Computed values

We ran transition-state theory on rev-vdW-DF2//r2SCAN+rVV10 on tricarbonyl(trimethylenemethane)ruthenium adsorbed on a full inhibitor layer of acetone (bound by acetone → C3H5O* + ½ H2; 3.4 per nm²), less one molecule per cell, on pristine (100) surface of TiN (10 Pa gas pressure, 1.78 nm² cell) (remark: not checked against measurements; with estimated vibrations) and found that its log10 θ_mol,eq (fractional, non-reactive) at 250 °C is -9.0.

We ran HSE06-D3(BJ)//r2SCAN+rVV10 on the reaction Si-H* + MoCl5 → Si-Cl* + MoHCl4 on Si(100)-(2×1) with one Si–NH2 and one Si–H per dimer and all Si–NH2 sites along the same edge of the row (A = 1.18 nm² per cell) (remark: not checked against measurements) and found that its E(adsorbed products) − E(separated reactants) is -1.21 eV, its overall energy change of reaction from isolated reactants to isolated products is -0.47 eV and its product desorption energy is 0.74 eV.

When the reaction O-[C4H12NSi]* + HfCl4 → O-HfCl3* + [C4H12NSi]Cl at a full inhibitor layer of bis(dimethylamino)dimethylsilane (bound by SiMe2(NMe2)2 + H* → SiC4H12N* + C2H7N; 2.1 per nm²) on OH-terminated amorphous SiO2 (4.1 OH nm⁻²) (10 Pa gas pressure, 1.45 nm² cell) is calculated with transition-state theory on ωB97M-V//r2SCAN+rVV10 (remark: not checked against measurements; from a constrained structure, not a true saddle; one patch of a glass that a learned potential made; other bonds change too; the slab has a lower form; with estimated vibrations), the common logarithm of the net per-site reaction rate in s⁻¹ at 250 °C, competition from other reactions ignored is -1.4 and the common logarithm of the net per-site reaction rate in s⁻¹ at 350 °C, competition from other reactions ignored is -1.1.

We ran transition-state theory on ωB97M-V//r2SCAN+rVV10 on ZrCl4 adsorbed on a full inhibitor layer of (dimethylamino)trimethylsilane (bound by SiMe3(NMe2) + H* → SiC3H9* + C2H7N; 2.5 per nm²) on OH-terminated amorphous HfO2 (6.7 OH nm⁻²) (A = 1.19 nm² per cell) (remark: not checked against measurements; one patch of a glass that a learned potential made; with estimated vibrations) and found that its activation energy of non-dissociative desorption at 250 °C (Arrhenius) is 1.54 eV, its log10 of the first-order rate constant for molecular desorption in s⁻¹ at 150 °C is 0.7, its log10 of the first-order rate constant for molecular desorption in s⁻¹ at 250 °C is 4.2 and its log10 of the first-order rate constant for molecular desorption in s⁻¹ at 350 °C is 6.6.

When the reaction Hf(NMe2)4 → Hf(NMe2)3* + NMe2* (Hf(NMe2)4 = tetrakis(dimethylamido)hafnium) at a full inhibitor layer of 1-hexene (bound by BuCHCH2 → C6H11* + ½ H2; 3.4 per nm²) on W (110), bare (10 Pa gas pressure, 1.48 nm² cell) is calculated with transition-state theory on r2SCAN+rVV10 (remark: not checked against measurements; from a constrained structure, not a true saddle; with estimated vibrations), the log10(A / s⁻¹) for the reaction from the adsorbed state at 250 °C is 8.2 and the log10 of the surface reaction rate constant relative to the adsorbed state, k in s⁻¹, T = 250 °C is -28.4.

When the reaction Mo(MeCp)(CO)2(NO) → O* + C8H7MoNO2* (Mo(MeCp)(CO)2(NO) = dicarbonyl(methylcyclopentadienyl)(nitrosyl)molybdenum) at a full inhibitor layer of aniline (bound by aniline → C6H6N* + ½ H2; 2.6 per nm²) on Mo (110), bare (10 Pa gas pressure, 1.54 nm² cell) is calculated with transition-state theory on optB88-vdW//r2SCAN+rVV10 (remark: not checked against measurements; a spectator ligand has slipped on or left its metal; other bonds change too; the inhibitors move aside, over an unknown barrier; the product can fall back, so it assumes a further step that takes 1 s; with estimated vibrations), the common logarithm of the net per-site reaction rate in s⁻¹ at 150 °C, competition from other reactions ignored is -1.6, the common logarithm of the net per-site reaction rate in s⁻¹ at 250 °C, competition from other reactions ignored is -3.5 and the common logarithm of the net per-site reaction rate in s⁻¹ at 350 °C, competition from other reactions ignored is -5.8.

We ran r2SCAN+rVV10 on tetrakis(dimethylamido)hafnium adsorbed on a full inhibitor layer of benzenethiol (bound by PhSH → C6H5S* + ½ H2; 1.9 per nm²), less one molecule per cell, on Ru (0001), bare (A = 1.57 nm² per cell) (remark: the inhibitors move aside, over an unknown barrier) and found that its shortest distance from the molecule's Hf to the surface's Ru is 2.82 Å, its precursor Hf height relative to the top of the undisturbed layer (highest heavy atom) is 0.3 Å and its net molecular charge in the adsorbed state (Bader partitioning) is 0.04 e.

When tricarbonyl(trimethylenemethane)ruthenium adsorbed on a full inhibitor layer of ethanol (bound by EtOH + OH* → C2H5O* + H2O; 3.4 per nm²), less one molecule per cell, on amorphous MoO3 with 4.1 OH per nm² (a model of molybdenum's native oxide) (1.46 nm² cell) is calculated with r2SCAN+rVV10 (remark: not checked against measurements; one patch of a glass that a learned potential made), the molecular adsorption energy (negative if bound) is -0.66 eV.

We ran HSE06-D3(BJ)//r2SCAN+rVV10 on the reaction C2H5O* → C2H4 + OH* at a full inhibitor layer of ethanol (bound by EtOH + OH* → C2H5O* + H2O; 5.7 per nm²) on wurtzite CoO(0001) with 5.7 bridging OH per nm² (a model of cobalt's native oxide) (1.40 nm² cell) (remark: r2SCAN+rVV10 missed its lab check on layers' densities and losses; the initial surface has a lower form; the reference surface relaxed to a lower form) and found that its barrier height is 1.93 eV, its reaction energy excluding product desorption is 0.53 eV and its ΔE_rxn (separated products) is 1.14 eV.

When bis(acetylacetonato)dioxomolybdenum adsorbed on Cu (111), bare (A = 1.48 nm² per cell) is calculated with RPBE//r2SCAN+rVV10 (remark: not checked against measurements), the molecular adsorption energy (negative if bound) is 0.83 eV.

When the reaction Ru(dmpd)2 → Ru(dmpd)* + dmpd* (Ru(dmpd)2 = bis(2,4-dimethylpentadienyl)ruthenium) on amorphous Al2O3 with 7.2 OH per nm² (2.22 nm² cell) is calculated with ωB97M-V//r2SCAN+rVV10 (remark: not checked against measurements; one patch of a glass that a learned potential made; other bonds change too; the slab has a lower form), the reaction energy to the adsorbed products relative to the separated reactants (annealed surface) is 1.00 eV.

We ran transition-state theory on r2SCAN+rVV10 on the reaction [C4H9S]* + Ru(tmm)(CO)3 → [C4H9S]Ru(tmm)(CO)2* + CO (Ru(tmm)(CO)3 = tricarbonyl(trimethylenemethane)ruthenium) at a full inhibitor layer of butanethiol (bound by BuSH + OH* → C4H9S* + H2O; 5.8 per nm²) on hexagonal La2O3(0001) surface with a hydroxyl density of 10.0 OH/nm² (10 Pa gas pressure, 1.20 nm² cell) (remark: not checked against measurements; from a constrained structure, not a true saddle; the final products' energy is unknown; the slab has a lower form; the surface has many forms, and lower ones may exist; with estimated vibrations) and found that its common logarithm of the net per-site reaction rate in s⁻¹ at 150 °C, competition from other reactions ignored is -69.7, its common logarithm of the net per-site reaction rate in s⁻¹ at 250 °C, competition from other reactions ignored is -56.6 and its common logarithm of the net per-site reaction rate in s⁻¹ at 350 °C, competition from other reactions ignored is -47.7.

We ran transition-state theory on r2SCAN+rVV10 on tetrakis(dimethylamido)hafnium adsorbed on a full inhibitor layer of acetylacetone (enol) (bound by Hacac + OH* → C5H7O2* + H2O; 2.5 per nm²), less one molecule per cell, on native-oxide model for ruthenium consisting of a disordered RuO2 layer on Ru(0001) with 3.8 OH per square nanometre (A = 1.57 nm² per cell) (remark: not checked against measurements; one patch of a glass that a learned potential made; with estimated vibrations) and found that its activation energy of non-dissociative desorption at 250 °C (Arrhenius) is 1.40 eV, its base-10 logarithm of the Arrhenius A factor for non-dissociative desorption in s⁻¹ at 250 °C is 19.1, its log10 of the first-order rate constant for molecular desorption in s⁻¹ at 150 °C is 2.4, its log10 of the first-order rate constant for molecular desorption in s⁻¹ at 250 °C is 5.6 and its log10 of the first-order rate constant for molecular desorption in s⁻¹ at 350 °C is 7.8.